DFT results

Compound, Case, Functional, Remark, Result
isolated Zn⁰–Sb⁰ atom pair, "lowest electronic state found, relative to the separate atoms", scalar-relativistic r2SCAN, not checked against measurements, interaction energy (1.3 Å apart) 42.54 eV; interaction energy (1.4 Å apart) 27.56 eV; interaction energy (1.5 Å apart) 17.90 eV; interaction energy (1.6 Å apart) 11.56 eV; interaction energy (1.8 Å apart) 4.575 eV; interaction energy (2 Å apart) 1.550 eV
isolated O⁰–Cl⁰ atom pair, "lowest electronic state found, relative to the separate atoms", scalar-relativistic Hartree-Fock, not checked against measurements, interaction energy (0.8 Å apart) 70.56 eV; interaction energy (0.9 Å apart) 37.80 eV; interaction energy (1 Å apart) 19.64 eV; interaction energy (1.1 Å apart) 9.715 eV; interaction energy (1.2 Å apart) 4.414 eV; interaction energy (1.3 Å apart) 1.699 eV
isolated Te⁰–Cs⁰ atom pair, "lowest electronic state found, relative to the separate atoms", scalar-relativistic PBE0, not checked against measurements, interaction energy (0.8 Å apart) 803.2 eV; interaction energy (0.9 Å apart) 517.2 eV; interaction energy (1 Å apart) 338.1 eV; interaction energy (1.1 Å apart) 227.6 eV; interaction energy (1.2 Å apart) 157.2 eV; interaction energy (1.3 Å apart) 110.6 eV
isolated Mn⁰–I⁰ atom pair, "lowest electronic state found, relative to the separate atoms", scalar-relativistic PBE0, not checked against measurements, interaction energy (1.3 Å apart) 48.13 eV; interaction energy (1.4 Å apart) 31.29 eV; interaction energy (1.5 Å apart) 20.01 eV; interaction energy (1.6 Å apart) 12.46 eV; interaction energy (1.8 Å apart) 3.949 eV; interaction energy (2 Å apart) 0.145 eV
an isolated pair of neutral As and In atoms, "lowest electronic state found, relative to the separate atoms", scalar-relativistic r2SCAN, not checked against measurements, interaction energy (0.7 Å apart) 778.3 eV; interaction energy (0.8 Å apart) 478.7 eV; interaction energy (0.9 Å apart) 292.4 eV; interaction energy (1 Å apart) 178.7 eV; interaction energy (1.1 Å apart) 110.9 eV; interaction energy (1.2 Å apart) 69.98 eV
an isolated pair of neutral F and I atoms, "lowest electronic state found, relative to the separate atoms", scalar-relativistic PBE0, not checked against measurements, interaction energy (0.5 Å apart) 934.3 eV; interaction energy (0.6 Å apart) 531.7 eV; interaction energy (0.7 Å apart) 323.4 eV; interaction energy (0.8 Å apart) 203.0 eV; interaction energy (0.9 Å apart) 125.2 eV; interaction energy (1 Å apart) 74.68 eV
an isolated pair of neutral Sr and Mo atoms, "lowest electronic state found, relative to the separate atoms", scalar-relativistic ωB97M-V, not checked against measurements, interaction energy (0.8 Å apart) 492.7 eV; interaction energy (0.9 Å apart) 312.2 eV; interaction energy (1 Å apart) 199.3 eV; interaction energy (1.1 Å apart) 127.9 eV; interaction energy (1.2 Å apart) 82.97 eV; interaction energy (1.3 Å apart) 54.33 eV
isolated Kr⁰–Hg⁰ atom pair, "lowest electronic state found, relative to the separate atoms", scalar-relativistic LDA, not checked against measurements, interaction energy (2.4 Å apart) 1.265 eV; interaction energy (2.6 Å apart) 0.575 eV; interaction energy (2.8 Å apart) 0.222 eV; interaction energy (3 Å apart) 0.050 eV; interaction energy (3.25 Å apart) -0.039 eV; interaction energy (3.5 Å apart) -0.061 eV
isolated C⁰–Br⁰ atom pair, "lowest electronic state found, relative to the separate atoms", scalar-relativistic Hartree-Fock, not checked against measurements, interaction energy (0.4 Å apart) 879.0 eV; interaction energy (0.45 Å apart) 632.5 eV; interaction energy (0.5 Å apart) 466.4 eV; interaction energy (0.6 Å apart) 271.2 eV; interaction energy (0.7 Å apart) 168.5 eV; interaction energy (0.8 Å apart) 107.2 eV
an isolated pair of neutral Ar and Zr atoms, "lowest electronic state found, relative to the separate atoms", scalar-relativistic MP2, not checked against measurements, interaction energy (0.8 Å apart) 312.2 eV; interaction energy (0.9 Å apart) 202.7 eV; interaction energy (1 Å apart) 132.0 eV; interaction energy (1.1 Å apart) 89.77 eV; interaction energy (1.2 Å apart) 61.27 eV; interaction energy (1.3 Å apart) 41.78 eV
an isolated pair of neutral B and Ar atoms, "lowest electronic state found, relative to the separate atoms", scalar-relativistic LDA, not checked against measurements, interaction energy (0.3 Å apart) 959.7 eV; interaction energy (0.35 Å apart) 667.1 eV; interaction energy (0.4 Å apart) 478.3 eV; interaction energy (0.45 Å apart) 353.9 eV; interaction energy (0.5 Å apart) 270.3 eV; interaction energy (0.6 Å apart) 170.2 eV
isolated P⁰–Fe⁰ atom pair, "lowest electronic state found, relative to the separate atoms", scalar-relativistic MP2, "not checked against measurements; far from CCSD(T), as second order isn't enough", interaction energy (1.1 Å apart) 31.39 eV; interaction energy (1.2 Å apart) 18.98 eV; interaction energy (1.4 Å apart) 5.440 eV
isolated Ne⁰–Tc⁰ atom pair, "lowest electronic state found, relative to the separate atoms", scalar-relativistic CCSD(T), not checked against measurements, interaction energy (0.7 Å apart) 268.8 eV; interaction energy (0.8 Å apart) 162.7 eV; interaction energy (0.9 Å apart) 104.5 eV; interaction energy (1 Å apart) 69.07 eV; interaction energy (1.1 Å apart) 46.07 eV; interaction energy (1.2 Å apart) 30.63 eV
isolated N⁰–Mn⁰ atom pair, "lowest electronic state found, relative to the separate atoms", scalar-relativistic r2SCAN, not checked against measurements, interaction energy (0.125 Å apart) 8680.6 eV; interaction energy (0.15 Å apart) 6326.9 eV; interaction energy (0.2 Å apart) 3627.3 eV; interaction energy (0.25 Å apart) 2238.3 eV; interaction energy (0.3 Å apart) 1471.7 eV; interaction energy (0.35 Å apart) 1020.5 eV
isolated Cl⁰–Tc⁰ atom pair, "lowest electronic state found, relative to the separate atoms", scalar-relativistic CCSD(T), not checked against measurements, interaction energy (1.3 Å apart) 27.61 eV; interaction energy (1.4 Å apart) 17.06 eV; interaction energy (1.5 Å apart) 10.02 eV; interaction energy (1.6 Å apart) 4.823 eV; interaction energy (1.8 Å apart) -0.652 eV
isolated Si⁰–Ta⁰ atom pair, "lowest electronic state found, relative to the separate atoms", scalar-relativistic CCSD(T), "not checked against measurements; lacks spin-orbit coupling, which matters here", interaction energy (1.6 Å apart) 6.655 eV; interaction energy (2 Å apart) -2.172 eV; interaction energy (2.2 Å apart) -2.854 eV
isolated Ti⁰–Ta⁰ atom pair, "lowest electronic state found, relative to the separate atoms", scalar-relativistic CCSD(T), "not checked against measurements; lacks spin-orbit coupling, which matters here", interaction energy (1.1 Å apart) 78.50 eV; interaction energy (1.2 Å apart) 47.23 eV; interaction energy (1.3 Å apart) 27.53 eV; interaction energy (1.4 Å apart) 15.23 eV; interaction energy (1.5 Å apart) 7.578 eV
isolated Na⁰–Al⁰ atom pair, "lowest electronic state found, relative to the separate atoms", scalar-relativistic r2SCAN, not checked against measurements, interaction energy (0.8 Å apart) 93.70 eV; interaction energy (0.9 Å apart) 57.32 eV; interaction energy (1 Å apart) 36.46 eV; interaction energy (1.1 Å apart) 24.20 eV; interaction energy (1.2 Å apart) 16.74 eV; interaction energy (1.3 Å apart) 12.01 eV
isolated Si⁰–Sb⁰ atom pair, "lowest electronic state found, relative to the separate atoms", scalar-relativistic MP2, not checked against measurements; the basis may hold a barely bound electron too tightly, interaction energy (0.4 Å apart) 2496.9 eV
isolated Ne⁰–As⁰ atom pair, "lowest electronic state found, relative to the separate atoms", scalar-relativistic CCSD(T), not checked against measurements, interaction energy (0.45 Å apart) 909.0 eV; interaction energy (0.5 Å apart) 670.5 eV; interaction energy (0.6 Å apart) 392.5 eV; interaction energy (0.7 Å apart) 238.9 eV; interaction energy (0.8 Å apart) 142.5 eV; interaction energy (0.9 Å apart) 84.98 eV
isolated K⁰–Hf⁰ atom pair, "lowest electronic state found, relative to the separate atoms", scalar-relativistic r2SCAN, "not checked against measurements; lacks spin-orbit coupling, which matters here", interaction energy (1 Å apart) 142.8 eV; interaction energy (1.1 Å apart) 93.95 eV; interaction energy (1.2 Å apart) 63.23 eV; interaction energy (1.3 Å apart) 43.20 eV; interaction energy (1.4 Å apart) 29.78 eV; interaction energy (1.5 Å apart) 20.47 eV
an isolated pair of neutral Mg and Ge atoms, "lowest electronic state found, relative to the separate atoms", scalar-relativistic MP2, not checked against measurements, interaction energy (1.8 Å apart) 3.033 eV; interaction energy (2 Å apart) 0.808 eV; interaction energy (2.2 Å apart) -0.261 eV; interaction energy (2.4 Å apart) -0.687 eV
isolated Ca⁰–Ga⁰ atom pair, "lowest electronic state found, relative to the separate atoms", scalar-relativistic ωB97M-V, not checked against measurements, interaction energy (0.2 Å apart) 11414.1 eV; interaction energy (0.25 Å apart) 6959.9 eV; interaction energy (0.3 Å apart) 4491.6 eV; interaction energy (0.35 Å apart) 3060.7 eV; interaction energy (0.4 Å apart) 2186.0 eV; interaction energy (0.45 Å apart) 1600.4 eV
isolated N⁰–Cr⁰ atom pair, "lowest electronic state found, relative to the separate atoms", scalar-relativistic PBE0, not checked against measurements, interaction energy (1.4 Å apart) -2.700 eV
isolated He⁰–La⁰ atom pair, "lowest electronic state found, relative to the separate atoms", scalar-relativistic MP2, not checked against measurements, interaction energy (0.1 Å apart) 7567.8 eV; interaction energy (0.125 Å apart) 5247.5 eV; interaction energy (0.15 Å apart) 3847.7 eV; interaction energy (0.2 Å apart) 2284.4 eV; interaction energy (0.25 Å apart) 1449.9 eV; interaction energy (0.3 Å apart) 964.9 eV
isolated Ag⁰–Re⁰ atom pair, "lowest electronic state found, relative to the separate atoms", scalar-relativistic CCSD(T), not checked against measurements, interaction energy (0.4 Å apart) 7896.3 eV; interaction energy (1 Å apart) 257.5 eV
isolated Si⁰–Rb⁰ atom pair, "lowest electronic state found, relative to the separate atoms", scalar-relativistic Hartree-Fock, not checked against measurements, interaction energy (0.2 Å apart) 9762.4 eV; interaction energy (0.25 Å apart) 6048.8 eV; interaction energy (0.3 Å apart) 3936.1 eV; interaction energy (0.35 Å apart) 2695.3 eV; interaction energy (0.4 Å apart) 1933.9 eV; interaction energy (0.45 Å apart) 1438.1 eV
isolated Cr⁰–Se⁰ atom pair, "lowest electronic state found, relative to the separate atoms", scalar-relativistic PBE0, not checked against measurements, interaction energy (0.6 Å apart) 745.5 eV; interaction energy (0.7 Å apart) 453.1 eV; interaction energy (0.8 Å apart) 281.7 eV; interaction energy (0.9 Å apart) 175.5 eV; interaction energy (1 Å apart) 110.1 eV; interaction energy (1.1 Å apart) 69.44 eV
isolated Rh⁰–Ba⁰ atom pair, "lowest electronic state found, relative to the separate atoms", scalar-relativistic r2SCAN, not checked against measurements, interaction energy (1.4 Å apart) 36.11 eV; interaction energy (1.5 Å apart) 20.47 eV; interaction energy (1.6 Å apart) 10.54 eV; interaction energy (1.8 Å apart) 0.434 eV; interaction energy (2 Å apart) -3.043 eV; interaction energy (2.2 Å apart) -3.761 eV
isolated Zn⁰–Xe⁰ atom pair, "lowest electronic state found, relative to the separate atoms", scalar-relativistic r2SCAN, not checked against measurements, interaction energy (3.5 Å apart) 0.057 eV; interaction energy (3.75 Å apart) 0.020 eV
isolated P⁰–Ti⁰ atom pair, "lowest electronic state found, relative to the separate atoms", scalar-relativistic MP2, not checked against measurements, interaction energy (1 Å apart) 69.44 eV; interaction energy (1.1 Å apart) 42.88 eV; interaction energy (1.2 Å apart) 27.03 eV; interaction energy (1.3 Å apart) 16.91 eV; interaction energy (1.4 Å apart) 10.50 eV; interaction energy (1.5 Å apart) 5.642 eV
an isolated pair of neutral Co and Re atoms, "lowest electronic state found, relative to the separate atoms", scalar-relativistic r2SCAN, not checked against measurements, interaction energy (0.7 Å apart) 708.7 eV; interaction energy (0.8 Å apart) 393.4 eV; interaction energy (0.9 Å apart) 225.6 eV